Simulation summary

the first transition state in the aqueous cleavage of the Si-O bond of Si(OH)2F-OSiH3 (a cluster model of SiO2) by F⁻, 1 further explicit water, etchant at 1 mol/L, associative path; at this point: Si-F forms
functional: ωB97M-V/SMD//B3LYP-D4
Si-O Wiberg bond order (bond to the leaving group): 0.71
intrinsic atomic orbital (IAO) charge on the Si center: 1.97 e
q_IAO(leaving O): -1.02 e
WBI(Si–F, forming): 0.15

fourth transition state in the aqueous cleavage of the Si-O bond of Si(OH)2F-OH by water, 3 further explicit waters, in pure water, associative path; at this point: Si-O breaks
functional: ωB97M-V/SMD//B3LYP-D4
Si-O Wiberg bond order (bond to the leaving group): 0.21
intrinsic atomic orbital (IAO) charge on the Si center: 1.95 e
q_IAO(leaving O): -0.76 e